Relaxed structures from a DFT study of SiH4 adsorbed on Co/Si-terminated CoSi(100) precovered with 4.3 PF3 per nm²

They can include metastable forms and reference structures, such as a clean host or a free molecule. Learned potentials proposed many of the starting structures, and made any amorphous part.

A slab (Co48F15H4P5Si49), relaxed in rev-vdW-DF2 with the first 48 atoms held:
121
Lattice="12.4992 0 0 -3.1248 9.3744 0 0 0 27.5" pbc="T T F"
Co 0 2.219 6
Co 6.25 2.219 6
Co 3.125 5.344 6
Co 9.374 5.344 6
Co 0 8.469 6
Co 6.25 8.469 6
Si 0.983 0 6.055
Si 7.232 0 6.055
Si 4.107 3.125 6.055
Si 10.357 3.125 6.055
Si 0.983 6.25 6.055
Si 7.232 6.25 6.055
Si 4.687 0.58 6.874
Si 10.937 0.58 6.874
Co 2.468 1.562 6.929
Co 8.718 1.562 6.929
Si 1.562 3.704 6.874
Si 7.812 3.704 6.874
Co -0.657 4.687 6.929
Co 5.593 4.687 6.929
Si -1.562 6.829 6.874
Si 4.687 6.829 6.874
Co 2.468 7.812 6.929
Co 8.718 7.812 6.929
Co 4.687 2.468 8.21
Co 10.937 2.468 8.21
Co 1.562 5.593 8.21
Co 7.812 5.593 8.21
Co -1.562 8.718 8.21
Co 4.687 8.718 8.21
Si 0.58 1.562 8.264
Si 6.829 1.562 8.264
Si 3.704 4.687 8.264
Si 9.954 4.687 8.264
Si 0.58 7.812 8.264
Si 6.829 7.812 8.264
Co 5.344 0 9.138
Co 11.594 0 9.138
Si 3.125 0.983 9.084
Si 9.374 0.983 9.084
Co 2.219 3.125 9.138
Co 8.469 3.125 9.138
Si 0 4.107 9.084
Si 6.25 4.107 9.084
Co -0.906 6.25 9.138
Co 5.344 6.25 9.138
Si 3.125 7.232 9.084
Si 9.374 7.232 9.084
Co 0.015 2.221 10.418
Co 6.261 2.21 10.416
Co 3.144 5.349 10.425
Co 9.385 5.35 10.425
Co 0.016 8.474 10.422
Co 6.263 8.469 10.421
Si 0.987 0.01 10.49
Si 7.236 0.001 10.496
Si 4.108 3.128 10.486
Si 10.362 3.13 10.49
Si 7.233 6.25 10.493
Si 0.992 6.258 10.492
Si 4.705 0.571 11.296
Si 10.957 0.564 11.298
Co 2.459 1.566 11.346
Co 8.713 1.571 11.335
Si 1.577 3.688 11.301
Si 7.819 3.695 11.302
Co -0.667 4.692 11.338
Co 5.608 4.653 11.302
Si -1.541 6.823 11.29
Si 4.699 6.805 11.307
Co 8.713 7.812 11.344
Co 2.468 7.814 11.36
Co 10.987 2.436 12.598
Co 4.727 2.458 12.593
Co 1.6 5.562 12.592
Co 7.851 5.577 12.611
Co -1.522 8.7 12.597
Co 4.737 8.711 12.607
Si 0.595 1.487 12.908
Si 6.845 1.525 12.867
Si 3.72 4.633 12.883
Si 9.978 4.622 12.862
Si 0.607 7.75 12.868
Si 6.846 7.752 12.875
Si 3.208 0.888 13.424
Si 9.443 0.899 13.418
Si 0.069 4.02 13.423
Si 6.316 4.043 13.446
Co 5.324 6.166 13.425
Si 9.467 7.123 13.415
Si 3.218 7.147 13.476
Co 2.223 2.993 13.564
Co 8.499 3.012 13.554
Co -0.881 6.14 13.555
Co 8.47 9.223 13.57
Co 2.234 9.282 13.55
P 5.665 0.204 15.577
P 2.301 3.098 15.63
P 8.815 3.296 15.579
P -0.591 6.459 15.579
P 8.407 9.149 15.635
F 5.519 1.684 16.119
F 10.278 3.084 16.139
F -0.885 7.909 16.14
F 8.552 4.735 16.175
F 0.867 6.288 16.163
F 3.96 9.257 16.191
F 3.261 4.146 16.322
F 10.188 0.156 16.385
F 0.985 3.454 16.435
F 8.65 7.778 16.395
F 0.013 0.665 16.493
F 2.712 1.838 16.492
F 8.064 2.478 16.695
F -1.354 5.657 16.696
F 1.676 8.879 16.69
H 5.887 4.802 17.372
Si 5.813 4.402 18.808
H 5.695 2.92 18.907
H 4.627 5.049 19.437
H 7.054 4.848 19.502
